formula & system & method & remark & result \\
\hline
clean TiN(100) & reaction Ru(tmm)(CO)3 → Ru(tmm)(CO)2* + CO* (Ru(tmm)(CO)3 = tricarbonyl(trimethylenemethane)ruthenium) at a full inhibitor layer of phenylphosphonic acid (bound by PhPO3H2 → PC6H6O3* + ½ H2; 4.5 per nm²), at a gas pressure of 10 Pa, in a 1.78 nm² simulation cell & transition-state theory on rev-vdW-DF2//r²SCAN+rVV10 & not checked against measurements; from a constrained structure, not a true saddle; its electronic state is in doubt; the final products' energy is unknown; with estimated vibrations & log10 of the net turnover frequency in s⁻¹ at 150 °C, neglecting competing reactions -53.4; log10 of the net turnover frequency in s⁻¹ at 250 °C, neglecting competing reactions -43.6; log10 of the net turnover frequency in s⁻¹ at 350 °C, neglecting competing reactions -37.0 \\
amorphous HfO2 surface bearing 6.7 OH groups per nm² & reaction acetone → C3H5O* + H* (as an enolate), lateral cell area: 1.19 nm² & r²SCAN+rVV10 & not checked against measurements; one patch of a glass that a learned potential made & ΔE_rxn (separated reactants → adsorbed products, surface annealed) -0.63 eV \\
bare W(110) surface & MoCl5 adsorbed on a full inhibitor layer of HCOOH (bound by HCOOH → CHO2* + ½ H2; 7.4 per nm²), at a gas pressure of 10 Pa, in a 1.48 nm² simulation cell & transition-state theory on rev-vdW-DF2//r²SCAN+rVV10 & not checked against measurements; with estimated vibrations & lg θeq for molecular adsorption at 400 °C, with no reactions considered -2.6 \\
bare Ru(0001) & reaction C6H18NSi2* → CH2* + C5H16NSi2* at a full inhibitor layer of hexamethyldisilazane (bound by SiMe3(NHSiMe3) → Si2C6H18N* + ½ H2; 1.9 per nm²), 1.57 nm² cell & transition-state theory on rev-vdW-DF2//r²SCAN+rVV10 & r2SCAN+rVV10 missed its lab check on layers' densities and losses; the products may lie far above their lowest places; with estimated vibrations & log kb (base 10, backward reaction, s⁻¹) at 250 °C 7.9 \\
bare Pt(111) & MoCl5 adsorbed on a full inhibitor layer of butanal (bound by butanal → C4H7O* + ½ H2; 5.4 per nm²), less one molecule per cell,, 1.67 nm² cell, gas at 10 Pa & transition-state theory on r²SCAN+rVV10 & not checked against measurements; it binds more strongly between the inhibitors; rates may be too high at low temperature; the adsorbed precursor is ionized, so this holds only at about one per cell; the reference layer relaxed to a lower form; with estimated vibrations & lg θeq for molecular adsorption at 400 °C, with no reactions considered -5.0 \\
bare Cu(111) surface & tricarbonyl(trimethylenemethane)ruthenium adsorbed on a full inhibitor layer of (dimethylamino)dimethyl(octyl)silane (bound by SiMe2(nOct)(NMe2) → SiC12H28N* + ½ H2; 1.3 per nm²), at a gas pressure of 10 Pa, in a 1.48 nm² simulation cell & transition-state theory on rev-vdW-DF2//r²SCAN+rVV10 & not checked against measurements; with estimated vibrations & lg θeq for molecular adsorption at 250 °C, with no reactions considered -9.6 \\
amorphous Al2O3 with 7.2 F per nm² & reaction [C6H7N]* + HfCl4 → [C6H7N]·HfCl4 at a full inhibitor layer of aniline (bound by aniline → aniline*; 0.9 per nm²), 1.11 nm² cell & optB88-vdW//r²SCAN+rVV10 & not checked against measurements; one patch of a glass that a learned potential made; the slab has a lower form & reaction energy to the fully separated products, referenced to the separated reactants 1.28 eV \\
amorphous SiO2 with 4.1 OH per nm² & reaction [C7H5O2]* + Ru(tmm)(CO)3 → [C7H5O2]Ru(tmm)(CO)2* + CO (Ru(tmm)(CO)3 = tricarbonyl(trimethylenemethane)ruthenium) at a full inhibitor layer of benzoic acid (bound by PhCOOH + OH* → C7H5O2* + H2O; 3.4 per nm²), less one molecule per cell,, 1.45 nm² cell, gas at 10 Pa & transition-state theory on r²SCAN+rVV10 & not checked against measurements; one patch of a glass that a learned potential made; the slab has a lower form; with estimated vibrations & −kB d ln k_des/d(1/T) of the gaseous product at 250 °C 0.09 eV; log10 of the attempt frequency for desorption of the volatile product in s⁻¹ at 250 °C 13.0; base-10 logarithm of the product desorption rate constant in s⁻¹ at 250 °C 12.1 \\